Q: What does r2SCAN+U give for AlCrW2O8 (No. 13)?
A: The conduction-band effective mass is 3.20 m_e.

Task: estimate the r2SCAN+rVV10 result for Tl3NdPm2Te6 (No. 12).
Answer: conduction-band effective mass 0.57 m_e

Q: What does r2SCAN+U give for Tl3Ni2CoF9 (No. 164)?
A: The conduction-band effective mass is 1.30 m_e.

Task: estimate the DFT-r2SCAN result for NaAlSi3O8 (P-1).
Answer: conduction-band effective mass 0.50 m_e

Task: estimate the r2SCAN+U result for La2MgMoO6 (No. 2).
Answer: conduction-band effective mass 3.10 m_e

Q: What does DFT-r2SCAN give for FrLa(CO3)2 (C2/c)?
A: The conduction-band effective mass is 2.50 m_e.

Q: What does DFT-r2SCAN give for Np2H4S (No. 166)?
A: The conduction-band effective mass is 0.89 m_e.

Task: estimate the DFT-r2SCAN result for CsEu(CO3)2 (No. 15).
Answer: conduction-band effective mass 4.90 m_e